Calculations on the reaction Si-O + H2S → Si-SH + H-O of one molecule with one Si-O bond in amorphous SiO2 with one OH group to six Si (modelled as Si36O75H6) (at one 1.63 Å bond picked for a low transition state, with the attacked Si bonded to 4 O, and the leaving O to 2 Si at an angle of 136° to the bond) with transition-state theory on r2SCAN+rVV10 (remark: not checked against measurements; the glass is a bond-switching model; no tunnelling or back reaction) yield a log10 of the attempt frequency in s⁻¹ at 25 °C, including the zero-point energy factor of 14.0, a log10 rate coefficient (s⁻¹, molecule already at the bond, 400 °C) of 3.0, a log10 of the rate in s⁻¹, normalized per bond, at the equilibrium gas loading for 1 bar and 400 °C of -2.0, a log10 of the attempt frequency in s⁻¹ at 400 °C, including the zero-point energy factor of 13.2, a log10 rate coefficient (s⁻¹, molecule already at the bond, 900 °C) of 7.1 and a log10 of the rate in s⁻¹, normalized per bond, at the equilibrium gas loading for 1 bar and 900 °C of 1.3.

With r2SCAN meta-GGA, we obtain for an In atom (bonded to 5 O; 2.85 Å from the defect) at interstitial H (charge -1; as a hydroxyl; nearest metals Zn at 2.3 Å, Zn at 2.7 Å, Zn at 2.7 Å, Ga at 2.8 Å and In at 2.8 Å) in amorphous multicomponent oxide with In, Ga and Zn cations in a mole ratio of 1:1:4 (remark: such values missed their lab check, which had only other elements; a learned potential made the glass; metals trap two of the electrons, and in HSE06 such forms are almost never as stable as charge +1; includes a lasting rearrangement of the glass) a ¹¹⁵In quadrupole coupling C_Q (eQV_zz/h) of -207 MHz and an electric-field-gradient (EFG) asymmetry η of 0.71.

With HSE06 on r2SCAN+rVV10 geometries, we obtain for an unsupported 8-cation-layer (011) slab cleaved from ferroelectric o-Hf$_{0.5}$Zr$_{0.5}$O$_{2}$ (Pca21) (polarization along c, alternating Hf and Zr planes, 2 F⁻ adsorbed on the positive surface and as many O replaced by F on the negative surface per 37 Å² cell) (remark: not checked against measurements; it may have no barrier to the lower form; only metastable; the k-mesh can miss a band edge) an ionisation energy of the positively polarised face of 6.77 eV, an ionisation energy at the polarisation's negative face of 6.50 eV, an electron affinity of the positive polar surface of 1.81 eV, an electron affinity (negative polarization face) of 1.55 eV and a theoretical band-gap energy (counting any surface states) of 4.95 eV.

Calculations on the Cl_Mo–F_Mo pair (with F off-center) in cubic Mo in Im$\bar{3}$m (108-site supercell, pair separation 3.09 Å, lattice-site separation 4.46 Å, 3 common host neighbors, F coordinated by 5 Mo) with PBEsol on rescaled r2SCAN geometries (remark: the same calculation in r2SCAN missed its lab check on indium's pairs in Cu and Ag; may include binding to the vacancy beside F; the interaction reaches far, so further shells and periodic images may matter) yield a binding energy E$_{b}$ (positive values indicate an attractive interaction) of -0.009 eV.

Calculations on N on B's site next to interstitial H in h-BN in P63/mmc (at the measured lattice, charge -2, spin 1/2, about C1 symmetry, nucleus: N with 3 B at 1.43 to 1.47 Å, 3.06 Å from the atom with the most spin) with PBEsol on HSE06 geometries yield a ¹⁴N Fermi contact hyperfine constant of 5.20 MHz, a dipolar hyperfine coupling T of ¹⁴N (A∥ = A$_{iso}$ + 2T) of 0.92 MHz and a net spin within the atom's Voronoi cell of 0.013 electrons.

Calculations on an α-In2Se3-type monolayer of GaInSe2Te (Se-Ga-Te-In-Se from the bottom) (the polar form is the one with its fourfold metal below, in a form with the polarity reversed, on its own relaxed lattice) with DFT (PBEsol) (remark: not checked against measurements; rough, as the gap is nearly or fully closed; the gap closes away from the polar form, so it's sensitive to the k-mesh) yield a relative energy (polar phase set to zero) of 200.39 meV per 5-atom cell.

With r2SCAN meta-GGA, we obtain for an O atom (bonded to 4 Zn; 3.88 Å from the defect) at two interstitial H from a split H2 (charge 0; as one H on metal and a hydroxyl; the metals nearest to either H are Zn at 1.6 Å, Zn at 2.4 Å, Zn at 2.5 Å, In at 2.6 Å and In at 2.7 Å) in a-InZnO (In:Zn = 1:5) (remark: not checked against measurements; a learned potential made the glass; includes a lasting rearrangement of the glass; with the core hole its sign may differ) a ΔE$_{B}$(O 1s, initial state) with respect to the pristine-film O average of 0.05 eV and an O 1s BE shift (initial state only, same atom, defective minus pristine) of 0.23 eV.

With r2SCAN with semicore states, we obtain for a Zn atom (bonded to 4 O at 1.96 to 2.02 Å) in amorphous Ga-Zn oxide (Ga:Zn = 1:5) (defect-free, quenched sample 4) (remark: such values missed their lab check; a learned potential made the glass; the sign means little, as η is near 1) a ⁶⁷Zn quadrupole coupling constant (C_Q) of 5.9 MHz.